Computed values

At the optB88-vdW//rev-vdW-DF2 level, the reaction Ti(N(CH3)2)3(Cp)* → Ti(N(CH3)2)2(Cp)* + N(CH3)2* on Si-terminated C54-TiSi2(111) precovered with 8.8 Cl per nm² (1.82 nm² cell) (remark: the same calculation in rev-vdW-DF2 missed its lab check on clean surfaces' barriers; the surface itself rearranges; counts from the reactant's rearranged layer; the top may be too high, as its layer is in a higher form than the reactant's; may include a further rebuilding of the surface; any barrier to entering the layer is left out) shows an energy of the transition state relative to the gas-phase reactant of -0.04 eV.
According to r²SCAN+rVV10//rev-vdW-DF2, the surface reaction CH₃CH₂I(ads) → C₂H₅(ads) + I(ads) on Cp-covered Rh(111) (1.9 Cp nm⁻²) (1.57 nm² surface supercell) (remark: the same calculation in rev-vdW-DF2 missed its lab check on clean surfaces' barriers; any barrier to entering the layer is left out; the slab's lower magnetic state isn't used) has an energy of the transition state relative to the gas-phase reactant of -0.97 eV.